Formula	System	Method	Remark	Result
rhombohedral BaTiO3	Mn_Ti defect, chemical potentials referenced to the elemental phases	HSE06	a hybrid suits this metal reservoir poorly; not checked against measurements	defect formation energy ΔHD,q (q = -2, EF = EV) 8.83 eV; defect formation energy ΔHD,q (q = -3, EF = EV) 12.37 eV
Pt(111)/wz-Al0.67Sc0.33N(0001)/Pt(111) heterostructure under short-circuit conditions	film 8 cation layers thick, zigzag-chain ordering of the rarer cation, fcc Pt coherently strained to the film, abrupt monodomain model, top electrode's interface-facing metal layer fully substituted by Mo, P pointing away from the bottom interface	PBEsol on r²SCAN+rVV10 geometries	not checked against measurements; an electrode reconstructed	internal electric field along the film normal (positive along the polarization) -1.7 MV/cm
hydroxylated monoclinic HfO2(001), with 7.6 bridging OH per nm²	O atom (bonded to C, and to Hf of the surface; accepting an H bond from O) of intact adsorbed hexafluoroacetylacetone (enol), coverage 0.95 per nm²	HSE06 ΔSCF on r²SCAN+rVV10 geometries	its lab check passed, but had no case like this; at best metastable, as a reacted form is lower	O 1s core-level binding energy (CLBE, from the surface's pre-adsorption vacuum level, aligned to one measured peak) 536.49 eV; O 1s binding energy shift relative to the substrate peak 1.18 eV
the reaction Ir(MeCp)(cod)* → Ir(cod)* + (MeCp)* on Ir(111) precovered with 1.2 (MeCp) per nm²	1.61 nm² cell, cod: 1,5-cyclooctadiene	harmonic transition-state theory on optB88-vdW//rev-vdW-DF2	the same calculation in rev-vdW-DF2 missed its lab check on clean surfaces' barriers; the path may rise further; only an estimate, as no saddle converged; may be too fast, as any rise to the separated fragments isn't counted	log10 of the forward rate constant in s⁻¹ at 200 °C -1.6; log10 of the forward rate constant in s⁻¹ at 300 °C 0.9; log10 of the forward rate constant in s⁻¹ at 400 °C 2.6
clean InP(110) surface	N atom (bonded to H and 2 Si, and to In of the surface) of intact adsorbed SiMe3(NHSiMe3), 0.68 nm⁻² coverage	HSE06 ΔSCF on r²SCAN+rVV10 geometries	its lab check passed, but had no case like this	N 1s core-level binding energy (CLBE, from the surface's pre-adsorption vacuum level, aligned to one measured peak) 403.53 eV
isolated Cu adatom on Pt(111) covered with 0.25 ML of I	-	r²SCAN+rVV10	not checked against measurements; the program warned about an electronic state; the slab's magnetism may be an artefact; the added element's arrangement is assumed	activation energy for adatom hopping along the easiest direction 0.381 eV
β-phase Ga2O3 (010) facet with a hydroxyl layer of 5.8 terminally bound and 5.8 bridge-bonded OH per nm²	surface Ga atom (bonded to 4 O, and to O of the adsorbate; 1.9 Å below the adsorbate-free surface's top heavy atom) beside the adsorbed product of the step OH* + MeOH → OMe* + H2O, 0.73 nm⁻² coverage	HSE06 ΔSCF on r²SCAN+rVV10 geometries	its lab check passed, but had no case like this; the product may have lower forms	Ga 2p3/2 binding energy shift relative to the substrate peak 0.06 eV
NH-decorated S vacancy near the interface of amorphous Al2O3 on a MoS2 monolayer	within 1L MoS2, 1.5 Å away from interface no. 1	HSE06+D3(BJ)	one site in one model; not checked against measurements	binding energy (positive if bound) relative to a free NH radical, charge 0 before and after 6.56 eV; binding energy (positive if bound) relative to a free NH radical (Fermi level at mid-gap of monolayer MoS2) 6.56 eV; binding energy (positive if bound) relative to a free NH radical (Fermi level at the CBM of monolayer MoS2) 5.77 eV
Ge	P_Ge–P_Ge pair, net magnetization 0 μB (q = +2), 1 μB (q = +1)	DD-r²SCAN	the pair isn't bound at some charges	(2+/1+) thermodynamic transition level above the valence band edge 0.10 eV; (2+/1+) thermodynamic transition level below the conduction band edge 0.60 eV
ZrF4* + SiI3* → ZrF3* + SiFI3* on Si-terminated ZrSi2(021), indexed in the c < a < b setting	-	harmonic transition-state theory on RPBE//rev-vdW-DF2	further bonds break past the saddle	base-10 logarithm of the per-site forward rate constant in s⁻¹ at 200 °C and unit coverages 4.4; base-10 logarithm of the per-site forward rate constant in s⁻¹ at 300 °C and unit coverages 5.9; base-10 logarithm of the per-site forward rate constant in s⁻¹ at 400 °C and unit coverages 7.0; log10 of the backward rate constant in site⁻¹ s⁻¹ at 300 °C and unit coverages 7.7
interstitial H near the interface of SiO2 on Ge(001)	4.2 Å into the Ge from interface 2, bonded to 2 Ge at charge +1, bonded to 1 Ge at charge -1	HISS	one site in one model; shallow levels aren't counted; its depth differs with its charge	charge state of lowest formation energy with EF at the germanium valence band edge 1 e; stable charge state at the Ge CBM -1 e
fluorinated α-Al2O3(0001), with 10.2 F per nm²	reaction AlBr* + F* + HBr(g) → AlBr2* + HF(g) at a top Al atom (originally bonded to 3 F and 3 O), in a rebuilt form of the surface, 1.37 nm² cell	r²SCAN+rVV10	not checked against measurements; the surface has many rebuilt forms, and lower ones may exist	ΔE_uptake of the ligand 0.51 eV